4H-SiC (P6$_{3}$mc), H–H defect pair (H$_\text{i}$–H$_\text{i}$), charge-state-specific ground-state geometry | hybrid DFT (HSE06) (remark: not checked against measurements) | change in defect formation energy at -1.5% volumetric strain under hydrostatic deformation, charge state 0 97 meV | change in defect formation energy at +1.5% volumetric strain under hydrostatic deformation, charge state 0 -94 meV | E$_{form}$(ε$_{biax}$ = -2%) − E$_{form}$(ε$_{biax}$ = 0), (001) plane, q = 0 263 meV | E$_{form}$(ε$_{biax}$ = +2%) − E$_{form}$(ε$_{biax}$ = 0), (001) plane, q = 0 -256 meV | change in defect formation energy at -1% strain under uniaxial stress along [100] for charge state 0, most favorable orientation 50 meV | change in defect formation energy at +1% strain under uniaxial stress along [100] for charge state 0, most favorable orientation -51 meV
amorphous In-Ga-Zn oxide (In:Ga:Zn = 2:1:3), O atom (bonded to 1 In and 3 Zn; 3.33 Å from the defect) at an O vacancy holding one H (charge +1; as H on metal; the missing O was bonded to 1 In and 2 Zn; nearest metals Zn at 2.0 Å, Zn at 2.2 Å, In at 2.5 Å, Zn at 3.0 Å and In at 3.1 Å) | DFT (r2SCAN) (remark: such values missed their lab check; a learned potential made the glass) | C_Q (e²qQ/h) of ¹⁷O 1.91 MHz | asymmetry η$_{Q}$ of the quadrupole coupling tensor 0.03
bare Mo(110), reaction [CH3S]* + MoO2Cl2 → Cl* + [CH3S]MoO2Cl at a full inhibitor layer of methanethiol (bound by MeSH → CH3S* + ½ H2; 7.8 per nm²), 1.54 nm² cell, gas at 10 Pa | transition-state theory on rev-vdW-DF2//r2SCAN+rVV10 (remark: not checked against measurements; an unconfirmed saddle; the adsorbed precursor is ionized, so this holds only at about one per cell; with estimated vibrations) | log10 of the surface reaction rate constant relative to the adsorbed state, k in s⁻¹, T = 400 °C -2.5
fcc/C40 interface with Ir(111) ∥ TaSi$_{2}$(0001), bottom-up layer order, 3:1 surface-cell ratio, up to 0.7% applied strain, close-packed rows parallel | DFT-PBEsol (remark: the same calculation in r2SCAN missed its lab check; an idealized interface) | work of adhesion between lower Ir and upper TaSi$_{2}$ 5.57 J/m2
loss of the N(CH$_{3}$)$_{2}$ ligand from Ti(N(CH$_{3}$)$_{2}$)* to give Ti* + N(CH$_{3}$)$_{2}$* on the Al termination of Al$_{3}$Ti(110) | rev-vdW-DF2 (remark: the program warned about an electronic state) | stretched Ti-N bond length in the TS geometry (bond breaking) 2.89 angstrom | magnitude of the imaginary frequency at the transition state in the rigid-slab approximation 114 cm⁻¹ | net Bader charge of the adsorbate at the transition state -0.20 e | E$_{ZPE}$(TS) − E$_{ZPE}$(IS) -0.03 eV
ligand substitution reaction [Cr(NH$_{3}$)(H$_{2}$O)$_{5}$]³⁺ + NH$_{3}$ → [Cr(NH$_{3}$)$_{2}$(H$_{2}$O)$_{4}$]³⁺ + H$_{2}$O in water | ωB97M-V/C-PCM//B3LYP-D4 with no outer waters (remark: the same calculation in ωB97M-V/SMD missed its lab check) | decadic logarithm of the complexation constant at 25 °C 7.9
Mg substituting for Al at the Σ3 (112)[1$\bar{1}$0] symmetric tilt grain boundary in CsCl-type NiAl, solute coverage of 2.49 nm⁻² | PBEsol + Landauer transport (remark: the same calculation in r2SCAN missed its lab check on pure metals' clean boundaries; may not be converged) | increase in resistance-area product over the clean boundary 0.026 fΩ m² | ASR (area-specific resistance) 0.306 fΩ m² | mean electron reflection probability 24.3 % | Landauer G/A 0.7945 ×10¹⁵ S/m²
Ruddlesden-Popper Sr2TiO4 with 2 La for Sr and 2 Na for Sr in 4 formula units, lowest arrangement found, stress-free, space group Cmm2, the ideal Ruddlesden-Popper cell's axes a ≤ b | PBEsol on r2SCAN+rVV10 geometries (remark: not checked against measurements) | ⟨Z*$_{aa}$⟩ of La 3.91 e | average La Born charge Z* parallel to b 3.99 e | mean Born effective charge Z*$_{cc}$ of La 3.93 e | ⟨Z*$_{aa}$⟩ of Na 1.09 e | average Na Born charge Z* parallel to b 1.09 e | mean Born effective charge Z*$_{cc}$ of Na 1.40 e